crystal; functional; remark; log10 of the rate per molecule in s⁻¹ at a co-reactant partial pressure of 100 Pa and 200 °C; log10 of the rate per molecule in s⁻¹ at a co-reactant partial pressure of 100 Pa and 300 °C; log10 of the rate per molecule in s⁻¹ at a co-reactant partial pressure of 100 Pa and 400 °C
gas-phase reaction Ge(OiPr)4 + H2S → Ge(OiPr)3(SH) + iPrOH; transition-state theory on ωB97M(2)//PBE0-D3(BJ); "not checked against measurements; the barrier from the reactants' complex may be much higher"; -6.6; -5.1; -4.0
the gas-phase reaction Al(NMe2)3 + NH3 → Al(NH2)(NMe2)2 + HNMe2; transition-state theory on ωB97M(2)//PBE0-D3(BJ); "not checked against measurements; the saddle lies below the separated products; the reactants first form a complex; the barrier from the reactants' complex may be much higher"; 4.9; 4.6; 4.3
gas-phase reaction WCl4 + H2 → WHCl3 + HCl; transition-state theory on ωB97M(2)//PBE0-D3(BJ); "not checked against measurements; oxidative addition wasn't searched"; -8.5; -6.1; -4.5
gas-phase reaction Zr(MeCp)2Me(OMe) + HF → Zr(MeCp)MeF(OMe) + MeCpH; transition-state theory on PBE0-D3(BJ); "not checked against measurements; the barrier from the reactants' complex may be much higher"; -2.4; -1.5; -0.9